BaLa2WO7 (P21/c)
functional: r2SCAN
hole mass (at 11° from c): 5.2 m_e
hole mass (along b): 5.8 m_e
hole mass (at 11° from the normal to the bc plane): 12 m_e

FrTlSb (C2/m)
functional: r2SCAN+rVV10
hole mass (at 4° from c): 0.18 m_e
hole mass (at 4° from the normal to the bc plane): 1.1 m_e
hole mass (along b): 3.0 m_e

La3NbO7 (C2221)
functional: r2SCAN
hole mass (along a): 1.1 m_e
hole mass (along c): 5.1 m_e
hole mass (along b): 6.3 m_e

FrLi2Bi (Pmmn)
functional: r2SCAN+rVV10
hole mass (along a): 0.17 m_e
hole mass (along b): 0.67 m_e
hole mass (along c): 45 m_e

K2LiTl3Cl6 (C2/m)
functional: r2SCAN+rVV10
hole mass (at 10° from [101]): 0.63 m_e
hole mass (at 10° from [10−1]): 5.5 m_e
hole mass (along b): 6.8 m_e

K2YUTe4 (P2/m)
functional: r2SCAN+rVV10
hole mass (along b): 1.1 m_e

Rb2LiPS4 (Fddd)
functional: r2SCAN+rVV10
hole mass (along b): 1.4 m_e
hole mass (along a): 1.5 m_e
hole mass (along c): 6.2 m_e

Na2GePoO6 (P-31c)
functional: r2SCAN
hole mass (in the ab plane): 14 m_e
hole mass (along c): 34 m_e